DFT results

[r²SCAN] Ca2Pd3Sb2 (C2/m): L* value = 72, CIE 1976 a* coordinate = 3, color parameter b* = 3, chroma C* = 4
[r²SCAN] Ni5Si3 (Cmmm): L* value = 75, CIE 1976 a* coordinate = 0.00, color parameter b* = 5, chroma C* = 5
[r²SCAN] NiPd3Se4 (P4_2/m): L* value = 74, CIE 1976 a* coordinate = 1, color parameter b* = 0.00, chroma C* = 1
[r2SCAN+rVV10] Y4PTe2S (P2/m): L* value = 62, CIE 1976 a* coordinate = 2, color parameter b* = 11, chroma C* = 11
[r²SCAN] Nb4As3 (Cmcm): L* value = 77, CIE 1976 a* coordinate = 0.00, color parameter b* = 3, chroma C* = 3
[r²SCAN] Ca2Pt4Si3As (P-4m2): L* value = 80, CIE 1976 a* coordinate = 3, color parameter b* = 8, chroma C* = 8
[r²SCAN] Pd2GeSi (Pmn2_1): L* value = 77, CIE 1976 a* coordinate = 0.00, color parameter b* = -1, chroma C* = 1
[r²SCAN] TmNi4P2 (P4_2/mnm): L* value = 75, CIE 1976 a* coordinate = 2, color parameter b* = 8, chroma C* = 8
[r²SCAN] Ca2PtAu2 (C2/m): L* value = 73, CIE 1976 a* coordinate = 0.00, color parameter b* = -1, chroma C* = 1
[r2SCAN+rVV10] CuPtTe4 (P2/m): L* value = 79, CIE 1976 a* coordinate = -2, color parameter b* = 3, chroma C* = 4
[r2SCAN+rVV10] La2SeS (P4/mmm): L* value = 59, CIE 1976 a* coordinate = 22, color parameter b* = 8, chroma C* = 23
[r²SCAN] Sc2PtS (Cmcm): L* value = 66, CIE 1976 a* coordinate = 0.00, color parameter b* = -5, chroma C* = 5
[r²SCAN] Sc2ZrAgO (P4/mmm): L* value = 77, CIE 1976 a* coordinate = -3, color parameter b* = -3, chroma C* = 4
[r²SCAN] La2YCoSn (P4/mmm): L* value = 74, CIE 1976 a* coordinate = 1, color parameter b* = 1, chroma C* = 1
[r²SCAN] Ca2Mg3Pt2Ga (Cm): L* value = 80, CIE 1976 a* coordinate = 5, color parameter b* = 5, chroma C* = 7
[r²SCAN] Y6Ag5Sb (Immm): L* value = 72, CIE 1976 a* coordinate = 3, color parameter b* = 7, chroma C* = 7
[r²SCAN] WFeCo2 (P4/mmm): L* value = 85, CIE 1976 a* coordinate = -1, color parameter b* = 3, chroma C* = 3
[r²SCAN] Y6PSe3S2 (C2/m): L* value = 73, CIE 1976 a* coordinate = 8, color parameter b* = 51, chroma C* = 52
[r²SCAN] La2MgPt3Al4 (P-4m2): L* value = 78, CIE 1976 a* coordinate = 2, color parameter b* = 3, chroma C* = 3
[r²SCAN] La2ScRh3As4 (P-4m2): L* value = 70, CIE 1976 a* coordinate = 0.00, color parameter b* = -1, chroma C* = 1
[r²SCAN] LuAl (Pbcm): L* value = 80, CIE 1976 a* coordinate = 2, color parameter b* = 4, chroma C* = 4
[r2SCAN+rVV10] BaHfSe3 (P63/mmc): L* value = 59, CIE 1976 a* coordinate = -1, color parameter b* = -8, chroma C* = 8
[r²SCAN] LaRuZn2 (P2_1/m): L* value = 78, CIE 1976 a* coordinate = 1, color parameter b* = 3, chroma C* = 3
[r²SCAN] TiZn4 (Imma): L* value = 75, CIE 1976 a* coordinate = 1, color parameter b* = 7, chroma C* = 7
[r²SCAN] Mg4AlSn (P4/mmm): L* value = 81, CIE 1976 a* coordinate = -4, color parameter b* = -9, chroma C* = 9
[r²SCAN] PrCd2 (P6/mmm): L* value = 77, CIE 1976 a* coordinate = 4, color parameter b* = 0.00, chroma C* = 4
[r²SCAN] NbW3 (P4/mmm): L* value = 79, CIE 1976 a* coordinate = 2, color parameter b* = 2, chroma C* = 3
[r²SCAN] Ni2FeS4 (Fd-3m): L* value = 76, CIE 1976 a* coordinate = -4, color parameter b* = 6, chroma C* = 7
[r2SCAN+rVV10] BiInSe2 (R-3m): L* value = 85, CIE 1976 a* coordinate = -3, color parameter b* = 13, chroma C* = 13
[r²SCAN] Mg2AgAu2 (C2/m): L* value = 89, CIE 1976 a* coordinate = -3, color parameter b* = 9, chroma C* = 10
[r2SCAN+rVV10] Sr2Pd4SnBi3 (P-4m2): L* value = 74, CIE 1976 a* coordinate = 12, color parameter b* = 22, chroma C* = 25
[r²SCAN] HfPd2Au4 (C2/m): L* value = 78, CIE 1976 a* coordinate = 0.00, color parameter b* = 4, chroma C* = 4